First-principles data

Ba2Be2TiO6 in R-3m, No. 166 | r2SCAN | K_0 123 GPa
Sr4TiTa3O12 in Cmmm, No. 65 | r2SCAN | K_0 193 GPa
LiBaAlV2Si3O12 in P21, No. 4 | r2SCAN+U | K_0 102 GPa
NbVO5 in Pnma | r2SCAN | K_0 115 GPa
Ba5Bi6O18 in P321, No. 150 | r2SCAN | K_0 115 GPa
Na3GaP2 in Ibam | r2SCAN+rVV10 | K_0 27 GPa
chalcopyrite cadmium silicon arsenide | r2SCAN+rVV10 | K_0 71 GPa
Ni3Mo2O6 in C2/m, No. 12 | r2SCAN+U | K_0 166 GPa